| Compound | Symmetry | Case | Method | Remark | Result | experiment |
|---|---|---|---|---|---|---|
| ZnCr2O4(100)/tetragonal BaTiO3(100) | - | - | r2SCAN+rVV10 | - | work of separation 2.12 J/m²; shortest distance across 1.90 Å; interface dipole 1.27 eV | - |
| α-FeSi2–BP(110) interface | - | - | DFT (r2SCAN) | - | interface energy 1.10 J/m² | - |
| Ag on Si(001) | - | - | r2SCAN with HSE06 band edges | - | electron barrier 0.666 eV; hole barrier 0.453 eV | Ag on Si: Schottky barrier for electrons 0.78 eV (single crystal, (111) face, 298 K, flat-band barrier, unreconstructed (1x1) interface, C-V), Schottky barrier for holes 0.53 eV (p-type) |
| LuTc2SiC | Cmcm | - | DFT (r2SCAN) | - | energy of formation -0.28 eV per atom | - |
| I-4 ZnGa2S4(100) on P63mc CdSe(11-20) | - | - | r2SCAN+rVV10 | - | work of separation 0.148 J/m²; shortest distance across 3.04 Å; interface dipole -0.314 eV | - |
| Ru(0001)/VC(110) (rock salt structure) interface | - | - | r2SCAN+rVV10 | - | work of separation 5.33 J/m²; work of adhesion (at most twice the metal's surface energy) 5.33 J/m²; contact angle 49.9 degrees; spacing 1.48 Å | - |
| Fm-3m KBr(100) on Pmn21 Cu2CdGeS4(110) | - | - | r2SCAN+rVV10 | - | work of separation 0.284 J/m²; shortest distance across 2.71 Å; interface dipole -0.845 eV | - |
| LaPt2(100)/cubic CdS(100) | - | - | r2SCAN+rVV10 | - | shortest distance across 2.63 Å; interface dipole -1.41 eV | - |
| bilayer CdCl(OH) | - | - | r2SCAN+rVV10 | this method failed a lab check: normal stiffness | normal stiffness 47.8 GPa/nm | - |
| hexagonal BN(0001)/CaGa4O7(20-1) | - | - | r2SCAN+rVV10 | - | work of separation 0.293 J/m²; shortest distance across 2.38 Å; interface dipole -0.992 eV | - |
| Cu(100)/VIr3(100) | - | - | r2SCAN+rVV10 | - | work of separation 4.19 J/m²; shortest distance across 2.39 Å; contact potential -0.720 eV | - |
| P-3m1 MgBr2(0001) on R-3m Ba3V2O8(0001), fit 2 | - | - | r2SCAN+rVV10 with HSE06 band edges | - | valence offset (film less substrate) -2.32 eV; conduction offset (film less substrate) -2.20 eV | - |
| amorphous SiZrO4 on 4H-SiC | - | - | DFT (r2SCAN) | a learned potential made the glass | insulator density 3.39 g/cm³; insulator's optical permittivity 2.97 | - |
| P6/mmm LaZn5(10-10) on Fm-3m MgO(100) | - | - | r2SCAN+rVV10 | this method failed a lab check: work of separation | work of separation 0.792 J/m² | - |
| AuGa2 on CdSe(0001) | - | - | r2SCAN with HSE06 band edges | this method failed a lab check: a barrier's change between two contacts on one III–V crystal; this method failed a lab check: a barrier's change between two nitrides or other such compounds on Si or Ge | electron barrier -0.161 eV; hole barrier 1.58 eV | - |
| P63/mcm Mn5Ge3(0001) on P63mc InN(0001)B, fit 2 | - | - | r2SCAN+rVV10 | - | shortest distance across 1.91 Å; interface dipole -1.54 eV | - |
| FeCoB | No. 141 | - | DFT (r2SCAN) | - | density 7.65 g/cm³; energy above competing phases 111 meV/atom; cohesive energy 5.34 eV/atom; states at Fermi level 0.59 per eV per atom | - |
| InAs0.9375Sb0.0625/AlSb heterojunction, coherently strained to (001)-oriented GaSb | - | - | HSE06 with spin–orbit coupling | - | electron barrier from the first layer into the second 1.39 eV; hole barrier from the first layer into the second -0.140 eV; computed first layer's gap 0.208 eV; computed second layer's gap 1.46 eV | - |
| Fm-3m CaF2(110) on Pnma Bi2S3(100) | - | - | r2SCAN+rVV10 with HSE06 band edges | - | valence offset (film less substrate) -3.56 eV; conduction offset (film less substrate) 4.31 eV | - |
| P6/mmm YGa2(10-11) on I-42d CdGeAs2(110) | - | - | r2SCAN+rVV10 | - | shortest distance across 2.45 Å; interface dipole -0.277 eV | - |
| MgBe2N2(10-11)/InGaZnO4(11-20) | - | - | r2SCAN+rVV10 | - | work of separation 1.44 J/m²; shortest distance across 1.63 Å; interface dipole -0.676 eV | - |
| In2ClF | No. 26 | - | hybrid DFT (HSE06) | - | computed least direct gap 1.86 eV; computed band gap with spin-orbit coupling 0.73 eV | - |
| Ca2Sb2O7 | Imma | - | G0W0 from r2SCAN (with r2SCAN's spin-orbit coupling added) | - | computed least direct gap by G0W0 with spin-orbit coupling 4.85 eV; computed excess of the least direct gap over the band gap by G0W0 with spin-orbit coupling 0.28 eV | - |
| Fm-3m NaF(100) on I-4 ZnIn2Te4(100) | - | - | r2SCAN+rVV10 | - | work of separation 0.117 J/m²; shortest distance across 3.03 Å; interface dipole -0.382 eV | - |
| ThIr5(0001) on top of Li3Sb(110), fit 2 | - | - | r2SCAN+rVV10 with HSE06 band edges | this method failed a lab check: a barrier's change between two metals on one substrate | electron barrier 0.543 eV; hole barrier 0.485 eV | - |
| TiN(100) on top of Y2GeO5(10-1) | - | - | r2SCAN+rVV10 with HSE06 band edges | this method failed a lab check: a barrier's change between two metals on one substrate | electron barrier 1.00 eV; hole barrier 4.86 eV | - |
| YF3(010)/SiC(110) [F-43m] interface | - | - | r2SCAN+rVV10 with HSE06 band edges | - | valence offset (film less substrate) -5.63 eV; conduction offset (film less substrate) 2.46 eV | - |
| Ni3Se2(01-12) on top of c-BN(110) | - | - | r2SCAN+rVV10 with HSE06 band edges | this method failed a lab check: a barrier's change between two metals on one substrate | electron barrier 2.74 eV; hole barrier 3.05 eV | - |
| P63/mmc GaS(0001) on C2/m MnPS3(001) | - | - | r2SCAN+rVV10 with HSE06 band edges | - | valence offset (film less substrate) 0.710 eV; conduction offset (film less substrate) 0.000574 eV | - |
| Im-3m Mo(100) on P63mc GaN(10-10) | - | - | r2SCAN+rVV10 | this method failed a lab check: work of separation | work of separation 2.98 J/m² | - |
| PbTiO3/NaSbO3 heterojunction, coherently strained to (001)-oriented CaTiO3 | - | - | a dielectric-dependent hybrid with spin–orbit coupling | this method failed a lab check: barrier for electrons | electron barrier from the first layer into the second -0.654 eV | - |
| HfRu2PdIn2 | No. 123 | partner: GaN(10-10), face: (1 0 1) | DFT (r2SCAN) | - | work of adhesion to GaN(10−10) by r2SCAN 2.32 J/m²; wetting ratio with GaN(10−10) by r2SCAN 0.54 | - |